Simulation summary

When trigonal sodium iridium carbide Na2IrC in P-3m1 is calculated with r²SCAN+rVV10, the heat of formation is 0.29 eV per atom. When tetragonal potassium vanadium tungsten oxide KVWO6 in P41 is calculated with r2SCAN, the heat of formation is -2.44 eV per atom.